First-principles data

(100) surface of β-ZrF4 with one ZrF4 unit added, reaction Zr* + 4 F* + 2 Hacnac(g) → ZrF2(acnac)2(g) + 2 HF(g) (acnac = 4-iminopent-2-en-2-olate) at the added Zr atom (originally bonded to 6 F), 1.54 nm^2 surface supercell | RPBE//r2SCAN+rVV10 (remark: r2SCAN+rVV10 missed its lab check on which materials etch) | overall reaction energy, normalized per atom removed: 0.43 eV
Os2Al3 (No. 139), free-standing (001) nanofilm (thickness 1.42 nm), 10 atomic planes, both surfaces ending in Al 1.26 Å above the adjacent Os plane as cut | r2SCAN (remark: not checked against measurements) | formation energy per atom relative to the parent bulk crystal at 0 K: 0.189 eV per atom | effective surface energy γ_eff at 0 K (excess energy per nominal area): 1.57 J/m^2
monoclinic ZrO2 (P21/c), Ge on Zr's site next to Si on Zr's site, charge +1, spin 1/2, about C1 symmetry, nucleus: O with 3 Zr at 2.12 to 2.25 Å and 1 O at 2.14 Å, with the most spin | HSE06 | ¹⁷O isotropic hyperfine coupling constant: -79.0 MHz | axial component of the ¹⁷O hyperfine tensor, (A∥ − A_iso)/2: -91.8 MHz | ¹⁷O NQCC: -8.56 MHz | quadrupolar asymmetry parameter ηQ: 0.06 | net unpaired spin inside the atomic Voronoi polyhedron: 0.575 electrons | Ns↑ − Ns↓ in the atom's PAW sphere: 0.014 electrons
ZrSiO4 (I41/amd), P on Si's site, net spin 1 μB at charge 0 and 0 μB at charge -1, in a metastable form at charge 0 | DD-r2SCAN + one-dimensional multiphonon theory with HSE06 coupling (remark: one charge is never the lowest (negative U); it has rearranged away from the named sites; a lower electronic state was found; one vibration describes it poorly; near or past the s-wave limit, so it only shows fast capture; such values missed their lab check badly, and real capture can be far faster) | direct MPE electron capture cross section at 300 K (initial charge 0): 9.1e-13 cm²
cassiterite (SnO2), Ir on the Sn site, charge +1, spin 1, about D2h symmetry, nucleus: O with 1 Ir at 1.97 Å and 2 Sn at 2.09 to 2.12 Å, 1.97 Å from the atom with the most spin, mean of 4 alike | r2SCAN on HSE06 geometries (remark: in a test radical the isotropic part was over 25% off the all-electron value) | ¹⁷O isotropic hyperfine coupling constant: -7.66 MHz | axial component of the ¹⁷O hyperfine tensor, (A∥ − A_iso)/2: -9.58 MHz
the gas-phase dissociative ionization e⁻ + Sn(OH)(iPr-amd) → Sn(OH) + iPr-amd⁺ (rearranged) + 2 e⁻, iPr-amd: N,N'-diisopropylacetamidinato | B2GP-PLYP-D3(BJ)//ωB97X-D3(BJ) (remark: not checked against measurements) | 0 K thermochemical limit for the reaction: 9.16 eV
reaction of SiF2I2 with HI to form SiFI3 and HF in the gas phase | PW6B95-D3(BJ)//ωB97X-D3(BJ) (remark: the same calculation in ωB97M-V missed its lab check on activation energies) | ΔH‡(298 K) relative to separated reactants on the singlet surface: 163.1 kJ mol⁻¹
Se-site-doped 2H-WSe2 (P63/mmc) with an atomic ratio Br/(Se + Br) of 2.08% (6.7×10²⁰ cm⁻³), periodically doped bulk layered solid, neutral dopants, cell held at the pristine r2SCAN+rVV10 size and shape, no spin-orbit interaction | LAK on r2SCAN+rVV10 geometries (remark: the same calculation in HSE06 missed its lab check; the sampled k-points may miss some valleys) | electron effective mass from the plasma frequency: 0.633 mₑ | unscreened plasma frequency: 1.21 eV
reaction of AlCl2F with HF to form AlClF2 and HCl in the gas phase | transition-state theory with Eckart tunneling on CCSD(T)//ωB97X-D3(BJ) (remark: the same calculation in ωB97M-V missed its lab check on rates; in ωB97M-V at 300 °C it's limited by collisions, so only an upper bound; overstated, as the saddle lies below the reactants) | common logarithm of the high-pressure limiting rate coefficient in cm³ molecule⁻¹ s⁻¹ at 100 °C: -9.3 | common logarithm of the high-pressure limiting rate coefficient in cm³ molecule⁻¹ s⁻¹ at 200 °C: -9.4 | common logarithm of the high-pressure limiting rate coefficient in cm³ molecule⁻¹ s⁻¹ at 300 °C: -9.8 | common logarithm of the high-pressure limiting rate coefficient in cm³ molecule⁻¹ s⁻¹ at 400 °C: -10.1
bare amorphous InGaZnO4 plus 6.0 HCl/nm², recoil ejection of ZnCl from the surface, collective outward-normal kick to ZnCl, 1 Zn-O and 2 Zn-Cl surface bonds, Zn 1.76 Å below the highest atom, 1.16 nm² cell, 0 K | r2SCAN molecular dynamics (remark: not checked against measurements; a learned potential made the glass) | estimated final outward KE of escaped ZnCl2 following a recoil of 5.079 eV: 0.24 eV | estimated final outward KE of escaped ZnCl2 following a recoil of 5.449 eV: 0.39 eV | estimated final outward KE of escaped ZnCl2 following a recoil of 7.072 eV: 1.20 eV | estimated final outward KE of escaped ZnCl2 following a recoil of 9.028 eV: 2.44 eV
H interstitial defect near the SiO2–GaN(1-100) interface, in GaN, 1.3 Å from interface 2, +1 charge state attached to 1 N, -1 charge state attached to 3 Ga | HISS (remark: one site in one model; a metastable level in HSE06; the H stays a proton, with its electrons on the stack's own atoms; the same calculation in HSE06 missed its lab check) | (+1/0) charge transition level above the VBM of GaN: 3.59 eV
TiN (Fm-3m), dissolved Ga, rich limits set by the pure elements or spontaneous vacancies, ignoring other compounds | r2SCAN (remark: this method missed its lab check) | Q (V_N mechanism, equilibrium, Ti-rich, from the most stable site): 4.10 eV | N-rich equilibrium activation enthalpy of diffusion via V_N, with its most stable site as the zero of energy: 10.75 eV
HCl adsorbed on Si-terminated PtSi(011) (axes b < a < c) precovered with 6.3 Cl per nm², cell cross-section 1.58 nm^2 | optB88-vdW//rev-vdW-DF2 (remark: the same calculation in rev-vdW-DF2 missed its lab check on clean surfaces) | E_ads (negative if bound): -0.21 eV | E_ads − E_ads(clean surface), positive if weaker: 0.07 eV
Rh (No. 225), Si impurity on the (111) surface, unreconstructed vicinal (332) surface, close-packed B-type steps (triangular microfacet), terrace width 12.3 Å, Si adatom in an fcc hollow site on the terrace, one per 8.0 Å of step length | PBEsol (remark: not checked against measurements; on a coarse k-mesh) | site energy referenced to the most favourable on-terrace adatom site: 0.11 eV
aluminum adatom on gold (100) | PBEsol (remark: the same calculation in r2SCAN+rVV10 missed its lab check on barriers) | adatom migration barrier for hopping in the most favourable direction: 0.910 eV | exchange diffusion barrier with a surface atom: 0.152 eV
ferroelectric LiNbO3, Gd on the Li site | HSE06 | luminescence band width at 300 K for capture of a hole by the defect with charge +1: 0.45 eV